Calculated properties

FeNi6Sb [P4/mmm], V(Fe)^0, 32-site supercell
functional: MS2
density of electronic states g(E) within roughly 0.4 eV on either side of the Fermi level: 0.622 states/eV per atom
spin polarization ratio near the Fermi energy: -42.61 %
net spin magnetic moment per cell: 21.27 μ_B
maximum spin magnetic moment on a single atom: 3.099 μ_B

TiIrO4 [Cmmm], neutral Ir-on-Ti antisite, 24-atom cell, from the pure elements
functional: PBEsol
defect formation energy: 6.4 eV

ZnZr2 [Fmmm]
functional: PBE
unit-cell parameter a: 4.651 angstrom
b lattice parameter: 4.657 angstrom
lattice parameter c: 11.38 angstrom
calculated density: 6.681 g/cm^3
average nearest-neighbor distance: 2.930 angstrom
average distance between Zn and its 12 nearest neighbours: 3.051 angstrom

titanium orthosilicate (TiSiO4) [Cmmm], V(Si)^0, biaxial ε_∥ = -2%, (001) plane in the ordered lattice's basis, cell size 24 atoms
functional: PBE
calculated width of the largest electronic gap close to E_F: 1.366 eV
calculated gap between the highest occupied and lowest unoccupied levels: 0.000 eV

alpha-quartz SiO2 [P3221], (10-10) surface, 7.1 Å film
functional: BKS (force field)
remark: doubtful: the cell's symmetry or starting geometry may have kept it from a lower structure
surface energy: 3.2 J/m^2
measured: surface energy 1.03 J/m² (quartz, single crystal, (10-10) face, fracture surface energy, may include dissipation, double cantilever beam cleavage)

Ga3AsSb2(11-20) slab [P3m1], film 4.3 angstroms in thickness
functional: PBE
calculated band gap E_g: 1.1 eV

ZrSnSe4 [P2/m], two-dimensional structure, 2-layer stack
functional: PBE+D3(BJ)
E_vac − E_F: 5.8 eV

In2Sn [C2/m]
functional: revPBE
density of electronic states g(E) within roughly 0.2 eV on either side of the Fermi level: 0.501 states/eV per atom
average band velocity magnitude at E_F: 11.71 10⁵ m/s

Ti2CdPb [Pmmm], In(Cd), 1 out of 8
functional: r2SCAN
density of electronic states g(E) within roughly 0.4 eV on either side of the Fermi level: 0.773 states/eV per atom

AgAlO2 [P63/mmc], Hg substituting for Al, under +1% of biaxial strain in the (0001) plane, 12.5% Hg
functional: PBEsol
unit-cell parameter a: 2.911 angstrom
lattice parameter c: 12.29 angstrom
average distance from the impurity site to the 6 nearest atoms: 2.167 angstrom
volumetric strain based on volume per atom: 1.214 %

B2 HfCo [Pm-3m]
functional: rev-vdW-DF2
remark: not the ground state
net spin moment: 0.3 Bohr magnetons per atom

TiMoS4 [P-6m2], P(S) (next to 3 Mo), 1 out of 16
functional: TPSS
remark: doubtful: it includes the strain energy of another functional's geometry
substitutional energy: 1.6 eV